[DD-PBE0 on HSE06 geometries] m-HfO2, fluorine replacing oxygen adjacent to scandium replacing hafnium (FO–ScHf), charge +1, spin 1/2, on the O site with 3 Hf at a mean 2.08 Å, about C1 symmetry, nucleus: O with 3 Hf at 2.04 to 2.19 Å, 2.69 Å from the atom with the most spin: isotropic ¹⁷O hyperfine coupling a = -11.3 MHz, axial ¹⁷O hyperfine coupling b (A∥ = a + 2b) = -11.8 MHz, quadrupole coupling eQVzz/h of ¹⁷O = -1.66 MHz, net spin on the atom (in its Voronoi cell) = 0.068 electrons
[DD-PBE0 on HSE06 geometries] MgO, fluorine replacing oxygen adjacent to titanium replacing magnesium (FO–TiMg), charge +1, spin 1, about C4v symmetry, nucleus: O with 6 Mg at 2.08 to 2.15 Å, 3.62 Å from the atom with the most spin, mean of 4 alike: isotropic ¹⁷O hyperfine coupling a = -0.06 MHz, axial ¹⁷O hyperfine coupling b (A∥ = a + 2b) = -0.26 MHz, quadrupole coupling eQVzz/h of ¹⁷O = 0.36 MHz, net spin on the atom (in its Voronoi cell) = 0.001 electrons
[DD-PBE0 on HSE06 geometries] alpha-Al2O3 (space group R-3c), carbon replacing oxygen adjacent to interstitial copper (C_{O}–Cu_{i}), charge +1, spin 1, about C1 symmetry, nucleus: O with 4 Al at 1.92 to 2.07 Å and 1 Cu at 2.10 Å, 2.8 Å from the atom with the most spin: isotropic ¹⁷O hyperfine coupling a = -20.6 MHz, axial ¹⁷O hyperfine coupling b (A∥ = a + 2b) = -4.83 MHz, quadrupole coupling eQVzz/h of ¹⁷O = 1.81 MHz, net spin on the atom (in its Voronoi cell) = 0.055 electrons
[r2SCAN on HSE06 geometries] HfZrO4 (space group Pc), platinum replacing hafnium (PtHf), polar orthorhombic phase, Hf and Zr in alternate (001) planes, charge +1, spin 1/2, about C1 symmetry, nucleus: O with 1 Pt at 2.03 Å, 2 Zr at 2.13 to 2.28 Å and 1 Hf at 2.47 Å, 3.16 Å from the atom with the most spin (remark: in a test radical the isotropic part was over 25% off the all-electron value): isotropic ¹⁷O hyperfine coupling a = -11.3 MHz, axial ¹⁷O hyperfine coupling b (A∥ = a + 2b) = -9.64 MHz
[r2SCAN on HSE06 geometries] beta-Ga2O3 (space group C2/m), titanium replacing gallium adjacent to an oxygen interstitial (Ti_{Ga}–O_{i}), charge 0, spin 1/2, on the Ga site with 6 O at a mean 2.00 Å, about C1 symmetry, nucleus: O with 3 Ga at 1.81 to 1.96 Å, 4.35 Å from the atom with the most spin (remark: this charge is never the stable one; in a test radical the isotropic part was over 25% off the all-electron value): isotropic ¹⁷O hyperfine coupling a = -19.5 MHz, axial ¹⁷O hyperfine coupling b (A∥ = a + 2b) = -6.03 MHz
[PBEsol on HSE06 geometries] monoclinic ZrO2 (space group P21/c), Nb on Zr's site next to a vacancy of O, charge -2, spin 1/2, on the O site with 4 Zr at a mean 2.21 Å, about C1 symmetry, nucleus: O with 3 Zr at 2.04 to 2.17 Å, 3.55 Å from the atom with the most spin: isotropic ¹⁷O hyperfine coupling a = -6.38 MHz, axial ¹⁷O hyperfine coupling b (A∥ = a + 2b) = -3.17 MHz, net spin on the atom (in its Voronoi cell) = 0.031 electrons
[DD-PBE0 on HSE06 geometries] anatase TiO2 (space group I4_1/amd), nickel replacing titanium (NiTi), charge +1, spin 1/2, about Cs symmetry, nucleus: O with 1 Ni at 1.84 Å and 2 Ti at 2.17 to 2.39 Å, with the most spin (remark: a lower, rearranged state exists): isotropic ¹⁷O hyperfine coupling a = -49.0 MHz, axial ¹⁷O hyperfine coupling b (A∥ = a + 2b) = -129 MHz, quadrupole coupling eQVzz/h of ¹⁷O = -12.1 MHz, net spin on the atom (in its Voronoi cell) = 0.890 electrons
[HSE] α-quartz SiO2, aluminum replacing silicon adjacent to interstitial sodium (Al_{Si}–Na_{i}), charge +1, spin 1/2, about C1 symmetry, nucleus: O with 2 Si at 1.61 to 1.62 Å, 4.97 Å from the atom with the most spin (remark: HSE06, which gave the structure, may spread the hole too far): isotropic ¹⁷O hyperfine coupling a = -3.71 MHz, axial ¹⁷O hyperfine coupling b (A∥ = a + 2b) = -1.91 MHz, quadrupole coupling eQVzz/h of ¹⁷O = -5.40 MHz, field-gradient asymmetry η = 0.22, net spin on the atom (in its Voronoi cell) = 0.010 electrons, net s spin on the atom (in its PAW sphere) = 0.001 electrons
[PBEsol on HSE06 geometries] A-La2O3, aluminum replacing lanthanum adjacent to nitrogen replacing oxygen (AlLa–NO), charge +2, spin 1/2, on the O site with 4 La at a mean 2.39 Å, about C1 symmetry, nucleus: O with 1 N at 1.37 Å and 5 La at 2.70 to 3.11 Å, 1.37 Å from the atom with the most spin: isotropic ¹⁷O hyperfine coupling a = -11.6 MHz, axial ¹⁷O hyperfine coupling b (A∥ = a + 2b) = -43.0 MHz, quadrupole coupling eQVzz/h of ¹⁷O = -10.1 MHz, net spin on the atom (in its Voronoi cell) = 0.264 electrons
[HSE] c-In2O3, hafnium replacing indium adjacent to an oxygen interstitial (Hf_{In}–O_{i}), charge 0, spin 1/2, on the In site with 6 O at a mean 2.19 Å, about C1 symmetry, nucleus: O with 3 In at 2.11 to 2.23 Å and 1 Hf at 2.16 Å, 2.49 Å from the atom with the most spin (remark: this charge is never the stable one): isotropic ¹⁷O hyperfine coupling a = -6.87 MHz, axial ¹⁷O hyperfine coupling b (A∥ = a + 2b) = -4.30 MHz, quadrupole coupling eQVzz/h of ¹⁷O = -0.98 MHz, field-gradient asymmetry η = 0.76, net spin on the atom (in its Voronoi cell) = 0.022 electrons, net s spin on the atom (in its PAW sphere) = 0.001 electrons
[HSE] rutile GeO2, nitrogen replacing oxygen adjacent to the oxygen vacancy (NO–VO), charge 0, spin 1/2, about C2v symmetry, nucleus: O with 3 Ge at 1.87 to 1.93 Å, 3.99 Å from the atom with the most spin, mean of 4 alike (remark: this charge is never the stable one): isotropic ¹⁷O hyperfine coupling a = -23.3 MHz, axial ¹⁷O hyperfine coupling b (A∥ = a + 2b) = -1.92 MHz, quadrupole coupling eQVzz/h of ¹⁷O = 7.80 MHz, field-gradient asymmetry η = 0.03, net spin on the atom (in its Voronoi cell) = 0.019 electrons, net s spin on the atom (in its PAW sphere) = 0.003 electrons